Compound; Symmetry; Method; Plasma frequency [eV]; Rms Fermi velocity [×10⁵ m/s]; Resistivity times mean free path [×10⁻¹⁶ Ω m²]; Lowest plasma frequency [eV]; Highest plasma frequency [eV]; Resistivity times mean free path along best axis [×10⁻¹⁶ Ω m²]
Mn2Na2Te6V; C2/m; r2SCAN+rVV10; 1.22; 1.95; 71.1; 0.74; 1.42; 54.4